compound	symmetry	theory	result
zirconium niobium nitride (Zr$_{3}$NbN$_{4}$)	Pm-3m	DFT (r2SCAN)	ρ$_{calc}$ 7.49 g/cc; E$_{coh}$ 7.05 eV atom⁻¹; DOS at the Fermi level 0.39 per eV per atom
rubidium nickel phosphide (RbNi$_{2}$P$_{2}$)	I4/mmm	DFT (r2SCAN)	ρ$_{calc}$ 4.48 g/cc; energy relative to competing phases 35 meV/atom; E$_{coh}$ 3.93 eV atom⁻¹; DOS at the Fermi level 0.45 per eV per atom